DFT results

We ran r²SCAN+SOC on Zr4Pd4Li3Ag intermetallic [Imm2, no. 44] and found that its DOS within ~0.4 eV of EF is 0.538 states/eV per atom.
When BaCu2GaS4 (barium copper gallium sulfide) [I-42m, no. 121] is calculated with optB88-vdW (remark: doubtful: it includes the strain energy of another functional's geometry), the E_form is -1.01 eV/atom.
When Ba2IrH5 (barium iridium hydride) [I4mm, no. 107] is calculated with PET-OMAD-S (machine-learned potential), the K0 is 36 GPa.
We ran DFT (r2SCAN) on Ti3Pd5 [P4/mmm] (+1.6% biaxial strain in the (110) plane) and found that its calculated band gap is 0.00 eV.
When La3 S3 Sc2 Se3 Y1 [Cm, no. 8] is calculated with hybrid DFT (HSE06), the calculated band gap is 0.00 eV.
When HgCu4 intermetallic [I4/m, no. 87] (uniaxial [110] strain of +1%) is calculated with SG4, the mean atomic volume is 13.2 Å³/atom.
We ran DFT (r2SCAN) on Cu2 Ge1 Mg1 Te4 [I-42m, no. 121] (remark: without LO-TO splitting) and found that its highest optical phonon frequency at Γ is 264 cm-1.
We ran DFT-PBEsol on CsRb2BiF6 (cesium rubidium bismuth fluoride) [R3, no. 146] and found that its static relative permittivity is 7.0.
We ran SOGGA on Ti4CuAgAl6 intermetallic [C2/m, no. 12] and found that its DOS within ~0.4 eV of EF is 0.524 states/eV per atom.
We ran DFT (LDA) on InGaP2 [P3m1] and found that its mean atomic volume is 22.3 Å³/atom.
We ran hybrid DFT (HSE06) on AgHg2GaSe4 [I-42m] and found that its calculated band gap is 0.56 eV.
When SrLa2O4 [Fd-3m] is calculated with DFT (LDA), the calculated minimum vertical band gap is 3.612 eV.
We ran r²SCAN+D3(BJ) on Ge3 Hf1 S2 Se6 [Pm, no. 6] and found that its mean bond length between the Hf site and its 6 nearest neighbours is 2.621 angstrom.
We ran DFT-PBEsol on FrAlS2 (francium aluminum sulfide) [C2/c, no. 15] (using the FrGaS2 cell parameters) and found that its static relative permittivity is 8.1.
We ran G0W0+BSE on La2TaNbO8 [Cm] (remark: doubtful) and found that its Eb (lowest direct exciton) is 0.506 eV, its energy of the first bright exciton is 4.235 eV and its index of refraction n at a wavelength of 589 nm accounting for electron-hole attraction is 2.293.
When MgCdZn2Te4 [Amm2] is calculated with hybrid DFT (HSE06), the calculated minimum vertical band gap is 2.095 eV.
We ran DFT-PBEsol on Ni2Cd3 intermetallic [P-3m1, no. 164] (using the Pd2Cd3 cell parameters) (remark: without LO-TO splitting) and found that its highest optical phonon frequency at Γ is 168 cm-1.
When ZrCuAg2 intermetallic [I-4m2, no. 119] (using the ZrAuAg2 cell parameters) is calculated with r²SCAN-L, the DOS within ~0.2 eV of EF is 0.752 states/eV per atom and the Fermi-surface average of vF is 3.678 10⁵ m/s.
We ran PET-OMat-S (machine-learned potential) on CaAgAl6 intermetallic [P4/mmm, no. 123] and found that its polycrystalline shear modulus in the Voigt-Reuss-Hill approximation is 23.85 GPa, its Hill-averaged Young's modulus is 63.53 GPa, its elastic stiffness coefficient c11 is 88.34 GPa, its elastic stiffness coefficient c12 is 35.97 GPa, its elastic stiffness coefficient c13 is 58.23 GPa and its elastic stiffness coefficient c33 is 97.45 GPa.
We ran DFT-PBEsol on Nb5Hf intermetallic [C2/m, no. 12] (uniaxial [100] strain of -0.5%) and found that its calculated band gap is 0.00 eV.
We ran MACE-MPA-0 (machine-learned potential) on CaBi2 intermetallic [Cmcm, no. 63] and found that its E_form is -0.56 eV/atom.
When BaCaO2 [P4/mmm] is calculated with HSE12, the mean atomic volume is 17.9 Å³/atom.
When Br1 F2 Li1 [P6_3/mmc, no. 194] is calculated with PET-MAD-S 1.6 (machine-learned potential), the mean atomic volume is 14.9 Å³/atom.
We ran HSE06+D3 on GeH4 [I-43m] (remark: doubtful: two programs disagree under rev-vdW-DF2) and found that its calculated band gap is 7.60 eV.